First-principles data

the reaction Hacac* → acac* + H* on Ru(10-11) (Hacac: acetylacetone (enol), acac: acetylacetonate) was studied in rev-vdW-DF2 (remark: not checked against measurements), where its surface reaction energy ΔE, each adsorbate in its own cell equals -0.87 eV.